formula  symmetry  case  method  remark  result  observed
α-quartz SiO2(0001) with 9.7 geminal OH groups per nm²  -  etch step (*O)2Si(OH)2 + HCl(g) → (*O)SiCl(OH)2 + *OH (HCl breaking the Si-O back bond), 1.44 nm² cell  RPBE//r²SCAN+rVV10  r2SCAN+rVV10 missed its lab check on barriers  activation energy from the adsorbed state 1.96 eV; transition-state energy relative to the separated reactants 2.03 eV; Ea,rev 0.62 eV; overall barrier (largest rise from any state to a later one) 2.03 eV  -
orthorhombic TiSi2 (113)  Fddd  outer planes as cut: Si/Ti/Ti/Si at depths of 0.0/0.2/0.8/1.0 Å, axes: 4.8 × 8.3 × 8.5 Å  r²SCAN+rVV10//rev-vdW-DF2  not checked against measurements; the surface reconstructs far from this termination  vacuum work function 4.17 eV  TiSi2 (Fddd): work function 3.95 eV
the gas-phase reaction GeCl3(OSiH3) → GeCl3 + OSiH3  -  -  ωB97M(2)//PBE0-D3(BJ)  not checked against measurements  bond dissociation enthalpy, ΔH_298 433.2 kJ mol⁻¹  -
initially unmodified, bare monoclinic HfO2(-111) in which 6.9 O per square nanometre have each given way to 2 Cl  -  reaction O(surface) + 2 HCl(g) → 2 Cl(surface) + H2O(g), 1.31 nm² cell  HSE06//r²SCAN+rVV10  not checked against measurements; a rebuilt layer, which a real surface needn't reach  ΔEr averaged over coverage from 0 to this value -0.60 eV; mean differential reaction energy over the coverage step from 5.3 per nm² to this coverage 0.33 eV  -
the gas-phase dissociation CHFClBr → CHClBr + F  -  -  B2GP-PLYP-D3(BJ)//ωB97X-D3(BJ)  not checked against measurements  BDE(0 K) 4.52 eV  -
Cl⁻ + WBr⁺ ion-pair channel of gas-phase WClBr under electron impact  -  -  PBE0-D3(BJ)//ωB97X-D3(BJ)  not checked against measurements; a ground state's spin is unsure  thermochemical onset at 0 K 8.81 eV  -
neutral Mn atom interacting with a neutral Ge atom in vacuum  -  lowest electronic state found, positive if the Ge end is positive  scalar-relativistic r²SCAN  -  electric dipole moment μ(r = 1.2 Å) 0.77 D; electric dipole moment μ(r = 1.3 Å) 0.34 D; electric dipole moment μ(r = 1.4 Å) -0.27 D; electric dipole moment μ(r = 1.5 Å) -1.14 D; electric dipole moment μ(r = 1.6 Å) -1.53 D; electric dipole moment μ(r = 1.8 Å) -2.06 D  -
wurtzite AlN  P63mc  Ga on Al's site, neutral, 1e20 defects/cm³, averaged over directions  PBEsol (partly with r²SCAN force constants) + T-matrix and Boltzmann transport  the same calculation in r2SCAN missed its lab check  lattice thermal conductivity at room temperature with defect scattering from the mass difference only 177 W/m·K; κ_lat at room temperature with the defect modeled as a pure force-constant perturbation 301 W/m·K  -
amorphous In-Ga-Zn oxide (In:Ga:Zn = 2:1:2)  -  O atom (bonded to 2 Ga and 1 Zn; 3.09 Å from the defect) at interstitial H (charge -1; as a hydroxyl; nearest metals Zn at 2.5 Å, In at 2.7 Å, Ga at 2.7 Å, Ga at 2.9 Å and Ga at 3.0 Å)  HSE06 on r²SCAN geometries  such values missed their lab check; a learned potential made the glass; it may ionize in a larger cell; metals trap two of the electrons, and in HSE06 such forms are almost never as stable as charge +1; includes a lasting rearrangement of the glass  ¹⁷O quadrupolar coupling constant C_Q 4.73 MHz  -
interstitial Cl in amorphous In-Ga-Zn oxide (In:Ga:Zn = 1:1:2)  -  charge -1, as a chloride ion, with Cl bonded to Zn at 2.25 Å, Zn at 2.37 Å, Zn at 2.55 Å  r²SCAN  a learned potential made the glass  highest harmonic LVM wavenumber of the defect in a rigid host 280 1/cm; Bader charge on that Cl atom -0.65 e  -
the reaction Ru(EtCp)* → Ru(cyclo[C(CHCH3)CHCHCHCH])* + H* on Ru(10-11)  -  -  optB88-vdW//rev-vdW-DF2  this method puts whole depositions too far uphill  reaction energy relative to isolated adsorbed species, without coadsorbate interactions -0.29 eV  -
gas-phase reaction ZnMe(OEt) → ZnMe(OH) + C2H4  -  -  transition-state theory on CCSD(T)//PBE0-D3(BJ)  not checked against measurements  log10 of the first-order rate coefficient at the high-pressure limit, in s⁻¹, at 200 °C -15.0; log10 of the first-order rate coefficient at the high-pressure limit, in s⁻¹, at 300 °C -10.0; log10 of the first-order rate coefficient at the high-pressure limit, in s⁻¹, at 400 °C -6.5  -
T-phase (P42/nmc) Hf0.5Zr0.5O2 (001) film with 5 layers of metal ions and vacuum on both sides  -  indexed on a 3.6 × 3.6 × 5.2 Å cell, Hf and Zr in alternate planes, bare  r²SCAN+rVV10  not checked against measurements  mean surface M–(μ_2-O) bond distance 2.02 angstrom; average Bader charge of 2-fold coordinated surface O -1.27 e; mean surface M–(μ_4-O) bond distance 2.25 angstrom; average Bader charge of 4-fold coordinated surface O -1.33 e  -
Hf2Si2O5N2 glass  -  reaction Si-O + H2O → Si-OH + H-O of one molecule with one Si-O bond, at one 1.59 Å bond picked as typical, with the attacked Si bonded to 4 O, and the leaving O to 1 Si and 1 Hf at an angle of 129° to the bond  transition-state theory on r²SCAN+rVV10  not checked against measurements; a learned potential made the glass; other bonds change too; includes the molecule's move from another atom, where it may react more easily; the attacked bond doesn't fully break; no tunnelling or back reaction  common logarithm of the preexponential factor A in s⁻¹ (T = 25 °C, zero-point contribution included) 14.3; common logarithm of the preexponential factor A in s⁻¹ (T = 400 °C, zero-point contribution included) 13.8; common logarithm of the preexponential factor A in s⁻¹ (T = 900 °C, zero-point contribution included) 13.6  -
gas-phase protolysis Ir(C2H4)2Cp + HCOOH → Ir(C2H4)2(HCOO) + CpH  -  -  transition-state theory with Eckart tunneling on PBE0-D3(BJ)//ωB97X-D3(BJ)  the same calculation in ωB97M-V missed its lab check on rates  common logarithm of the high-pressure limiting rate coefficient in cm³ molecule⁻¹ s⁻¹ at 100 °C -30.9; common logarithm of the high-pressure limiting rate coefficient in cm³ molecule⁻¹ s⁻¹ at 200 °C -27.6; common logarithm of the high-pressure limiting rate coefficient in cm³ molecule⁻¹ s⁻¹ at 300 °C -25.4; common logarithm of the high-pressure limiting rate coefficient in cm³ molecule⁻¹ s⁻¹ at 400 °C -23.8  -
H_O in a-InZnO (In:Zn = 1:1)  -  mean over sites  HSE06 (relaxed in HSE06)  a learned potential made the glass; not checked against measurements; the RPA puts such levels lower in energy; leaves out sites that trap nothing, so probably too deep for the whole film; some of its traps are shallow in r2SCAN, and may ionise in a larger cell  (+/-) level's depth below the conduction band minimum -1.03 eV; E_CBM − ε(+1/-1), with any energy-lowering hop made in each charge state -1.14 eV  -